Simulation summary

When Ba3Y2Cu2PtO10 in C2/m is calculated with r²SCAN, the single-crystal elastic constant C44 is 52.5 GPa, the single-crystal elastic constant C55 is 63.0 GPa, the single-crystal elastic constant C66 is 41.0 GPa, the single-crystal elastic constant C15 is -23.4 GPa, the single-crystal elastic constant C25 is 3.2 GPa and the single-crystal elastic constant C35 is -4.4 GPa.